When a vacancy on Si's site in 4H-SiC [P63mc] (4H polytype, quasi-cubic (k) Si site, charge +2, no free-carrier scattering, 1e20 defects/cm³, averaged over directions) is calculated with HSE06 (partly with r2SCAN force constants) + T-matrix and Boltzmann transport (remark: the same calculation in r2SCAN missed its lab check on dopants that give free carriers; the defect's scattering is probably a little low; the change in the bonds probably reaches beyond the atoms calculated; rough, as its electronic state depends on the k-points; a lower structure may have been missed; this charge state may not be the stable one), the relative lowering of the 300 K lattice thermal conductivity is 70 % and the thermal resistivity increment ΔW (300 K) is 5.0 m K/kW. We ran HSE06 (partly with r2SCAN force constants) + T-matrix and Boltzmann transport on Si substituting for Al (Si<sub>Al</sub>) in zinc blende AlAs (1×10²⁰ cm⁻³ of defects in the +1 charge state, neglecting phonon-carrier scattering) (remark: the same calculation in r2SCAN missed its lab check on dopants that give free carriers; the defect's scattering is probably a little low) and found that its relative lowering of the 300 K lattice thermal conductivity is 26 % and its thermal resistivity increment ΔW (300 K) is 3.4 m K/kW. We ran r2SCAN + T-matrix and Boltzmann transport on Cl on C's site in C [Fd-3m] (charge +1, no free-carrier scattering, 1e20 defects/cm³) (remark: this method missed its lab check on dopants that give free carriers) and found that its relative lowering of the 300 K lattice thermal conductivity is 79 % and its thermal resistivity increment ΔW (300 K) is 1.7 m K/kW. We ran HSE06 (partly with r2SCAN force constants) + T-matrix and Boltzmann transport on Ga substituting for Al (Ga<sub>Al</sub>) in zinc blende AlP (N<sub>defect</sub> = 1E+20 cm-3, zero defect charge) (remark: the same calculation in r2SCAN missed its lab check) and found that its relative lowering of the 300 K lattice thermal conductivity is 41 % and its thermal resistivity increment ΔW (300 K) is 6.5 m K/kW. We ran PBEsol (partly with r2SCAN force constants) + T-matrix and Boltzmann transport on Na substituting for In (Na<sub>In</sub>) in zinc indium gallium oxide ZnInGaO<sub>4</sub> [No. 160] (orientationally averaged, ordered configuration, 1×10²⁰ cm⁻³ defects in the -2 charge state, without scattering by free carriers) (remark: the same calculation in r2SCAN missed its lab check on dopants that give free carriers; the defect's scattering is probably a little low; the change in the bonds probably reaches beyond the atoms calculated; the real, disordered material conducts heat much less well; probably a little high, from the phonon mesh) and found that its relative lowering of the 300 K lattice thermal conductivity is 15 % and its thermal resistivity increment ΔW (300 K) is 7.4 m K/kW. We ran r2SCAN + T-matrix and Boltzmann transport on Se substituting for N (Se<sub>N</sub>) in wurtzite AlN (charge state +1, free-carrier scattering neglected, defect concentration 1 × 10²⁰ cm⁻³, directionally averaged) (remark: this method missed its lab check on dopants that give free carriers; the defect's scattering is probably a little low) and found that its relative lowering of the 300 K lattice thermal conductivity is 62 % and its thermal resistivity increment ΔW (300 K) is 4.7 m K/kW. When Hf substituting for B (Hf<sub>B</sub>) in cubic BAs (1E20 defects/cm3 of charge +1, Hf relaxes away from the ideal site, phonon scattering by carriers not included) is calculated with HSE06 (partly with r2SCAN force constants) + T-matrix and Boltzmann transport (remark: the same calculation in r2SCAN missed its lab check on dopants that give free carriers; from a small supercell, whose images affect the defect strongly), the relative lowering of the 300 K lattice thermal conductivity is 95 % and the thermal resistivity increment ΔW (300 K) is 11 m K/kW. When C substituting for Si (C<sub>Si</sub>) in β-Si<sub>3</sub>N<sub>4</sub> (defect charge -2, C in a relaxed off-site position, scattering by free carriers excluded, 1e20 defects per cm³, mean over crystal directions) is calculated with HSE06 (partly with r2SCAN force constants) + T-matrix and Boltzmann transport (remark: the same calculation in r2SCAN missed its lab check on dopants that give free carriers; the defect's scattering is probably a little low; this method makes the pure crystal's conductivity far too high; a defect's relative effect may be much too large), the relative lowering of the 300 K lattice thermal conductivity is 45 %. When Zr substituting for Ga (Zr<sub>Ga</sub>) in α-Ga<sub>2</sub>O<sub>3</sub> [No. 167] (charge state +1, free-carrier scattering neglected, defect concentration 1 × 10²⁰ cm⁻³, directionally averaged) is calculated with r2SCAN + T-matrix and Boltzmann transport (remark: this method missed its lab check on dopants that give free carriers; the defect's scattering is probably a little low), the relative lowering of the 300 K lattice thermal conductivity is 7.6 % and the thermal resistivity increment ΔW (300 K) is 5.0 m K/kW. We ran PBEsol (partly with r2SCAN force constants) + T-matrix and Boltzmann transport on V_O in rutile SnO<sub>2</sub> [No. 136] (neutral defects, 1 × 10²⁰ cm⁻³, directionally averaged) (remark: the same calculation in r2SCAN missed its lab check; a lower structure may have been missed; this charge state may not be the stable one) and found that its relative lowering of the 300 K lattice thermal conductivity is 42 % and its thermal resistivity increment ΔW (300 K) is 19 m K/kW. We ran HSE06 (partly with r2SCAN force constants) + T-matrix and Boltzmann transport on the Li interstitial (Li<sub>i</sub>) in bixbyite In<sub>2</sub>O<sub>3</sub> (1×10²⁰ cm⁻³ of defects in the +1 charge state, neglecting phonon-carrier scattering) (remark: the same calculation in r2SCAN missed its lab check on dopants that give free carriers; the defect's scattering is probably a little low) and found that its relative lowering of the 300 K lattice thermal conductivity is 6.1 % and its thermal resistivity increment ΔW (300 K) is 5.1 m K/kW. We ran PBEsol (partly with r2SCAN force constants) + T-matrix and Boltzmann transport on Sn substituting for Al (Sn<sub>Al</sub>) in corundum (Al<sub>2</sub>O<sub>3</sub>) (charge state -1, free-carrier scattering neglected, defect concentration 1 × 10²⁰ cm⁻³, directionally averaged) (remark: the same calculation in r2SCAN missed its lab check on dopants that give free carriers; the defect's scattering is probably a little low; may not be converged in the phonon mesh) and found that its relative lowering of the 300 K lattice thermal conductivity is 32 % and its thermal resistivity increment ΔW (300 K) is 13 m K/kW.